Calculations on PbBiAsSe5 [P-1] with DFT (r2SCAN) yield a transverse speed of sound in a polycrystal of 1.394 km/s and an elastic Debye temperature of 148.0 K. Calculations on ordered Cd0.5Hg0.5S0.5Se0.5 [Ima2] with DFT (LDA) yield a transverse speed of sound in a polycrystal of 1.441 km/s and an elastic Debye temperature of 163.0 K. Calculations on Ni5Fe2Cr [I4/mmm] with DFT-PBEsol (remark: doubtful) yield a transverse speed of sound in a polycrystal of 3.538 km/s and an elastic Debye temperature of 531.7 K. With DFT (r2SCAN), we obtain for Co6TaMg [P4/mmm] a transverse speed of sound in a polycrystal of 2.829 km/s and an elastic Debye temperature of 410.8 K. Calculations on ordered Rb1.5Li0.5AgBi [Pm] with DFT-PBEsol yield a transverse speed of sound in a polycrystal of 1.032 km/s and an elastic Debye temperature of 105.4 K. With DFT-PBEsol, we obtain for Mn2LaSiGeC [P4mm] a transverse speed of sound in a polycrystal of 4.017 km/s and an elastic Debye temperature of 550.0 K. With DFT-PBEsol, we obtain for Co2Pd2Fe [I4mm] a transverse speed of sound in a polycrystal of 2.817 km/s and an elastic Debye temperature of 406.5 K. Calculations on AlTiBr6 [R-3] with DFT-PBEsol yield a transverse speed of sound in a polycrystal of 2.337 km/s and an elastic Debye temperature of 262.1 K. With PET-OMAD-S (machine-learned potential), we obtain for MoMgN2 [P3m1] (P3m1 chemical order, 25% hetero-pairs) a transverse speed of sound in a polycrystal of 4.238 km/s and an elastic Debye temperature of 657.0 K. With DFT-PBEsol, we obtain for PdTiSi2 [Pmmm] a transverse speed of sound in a polycrystal of 1.959 km/s and an elastic Debye temperature of 276.2 K. With MACE-MPA-0 (machine-learned potential), we obtain for RhIrSrO6 [P-31c] a transverse speed of sound in a polycrystal of 2.230 km/s and an elastic Debye temperature of 305.2 K. With DFT (r2SCAN), we obtain for GaZnCo2Ir2Ti2 [P-4m2] a transverse speed of sound in a polycrystal of 2.533 km/s and an elastic Debye temperature of 356.5 K. With PET-OMat-S (machine-learned potential), we obtain for ordered ZnTe0.25S0.25Se0.5 [P1] a transverse speed of sound in a polycrystal of 2.269 km/s and an elastic Debye temperature of 260.8 K. Calculations on ordered In0.5Al0.5P0.5As0.5 [P3m1] with DFT-PBEsol yield a transverse speed of sound in a polycrystal of 2.802 km/s and an elastic Debye temperature of 322.6 K. Calculations on NiMg3O4 [Cmmm] with DFT (r2SCAN) yield a transverse speed of sound in a polycrystal of 5.384 km/s and an elastic Debye temperature of 845.1 K. Calculations on CuAg2PS4 [Ama2] with MACE-MPA-0 (machine-learned potential) yield a transverse speed of sound in a polycrystal of 1.864 km/s and an elastic Debye temperature of 228.6 K. Calculations on Al2FeSr [P21/m] with DFT-PBEsol yield a transverse speed of sound in a polycrystal of 2.730 km/s and an elastic Debye temperature of 329.1 K. With DFT-PBEsol, we obtain for HgAuCsTe2 [Cmme] a transverse speed of sound in a polycrystal of 0.770 km/s and an elastic Debye temperature of 78.41 K. With DFT-PBEsol, we obtain for Pt4FeMn3 [P4/mmm] (remark: not the ground state) a transverse speed of sound in a polycrystal of 2.236 km/s and an elastic Debye temperature of 308.5 K. With DFT (r2SCAN), we obtain for Cu2Pd5Cr [I4/mmm] (remark: not the ground state) a transverse speed of sound in a polycrystal of 2.273 km/s and an elastic Debye temperature of 315.9 K. Calculations on CdLi2SiS2Se2 [Cc] with SevenNet-l3i5 (machine-learned potential) yield a transverse speed of sound in a polycrystal of 2.084 km/s and an elastic Debye temperature of 244.6 K. With MACE-MPA-0 (machine-learned potential), we obtain for ordered AgIn0.5Ga0.5O2 [P-31m] a transverse speed of sound in a polycrystal of 2.424 km/s and an elastic Debye temperature of 336.9 K. Calculations on RhTa [P21/m] with BEEF-vdW yield a transverse speed of sound in a polycrystal of 2.281 km/s and an elastic Debye temperature of 301.7 K. Calculations on ordered InP0.5As0.25Sb0.25 [Pmm2] with DFT (r2SCAN) yield a transverse speed of sound in a polycrystal of 2.372 km/s and an elastic Debye temperature of 257.5 K. Calculations on InRbP [C2/m] with DFT-PBEsol yield a transverse speed of sound in a polycrystal of 2.067 km/s and an elastic Debye temperature of 223.9 K. Calculations on RuPdF6 [P-3] with SevenNet-0 (machine-learned potential) yield a transverse speed of sound in a polycrystal of 1.801 km/s and an elastic Debye temperature of 246.2 K. With MACE-MPA-0 (machine-learned potential), we obtain for Zn2GdSiGe [P4/nmm] a transverse speed of sound in a polycrystal of 2.118 km/s and an elastic Debye temperature of 268.2 K. With DFT (r2SCAN), we obtain for GaRuCr [P3m1] a transverse speed of sound in a polycrystal of 3.191 km/s and an elastic Debye temperature of 442.7 K. With DFT (r2SCAN), we obtain for MnTlFrF5 [Pmmm] a transverse speed of sound in a polycrystal of 1.436 km/s and an elastic Debye temperature of 173.9 K. With DFT-PBEsol, we obtain for GaFeMo2N [P4/mmm] a transverse speed of sound in a polycrystal of 3.699 km/s and an elastic Debye temperature of 531.5 K. With DFT (r2SCAN), we obtain for FrAg2CuTe2 [C2/m] (remark: doubtful: it relaxed to a cell whose proportions differ from the given one's by over 8%) a transverse speed of sound in a polycrystal of 1.065 km/s and an elastic Debye temperature of 104.5 K. Calculations on B2SbAs [P-4m2] with DFT (r2SCAN) yield a transverse speed of sound in a polycrystal of 4.350 km/s and an elastic Debye temperature of 566.1 K.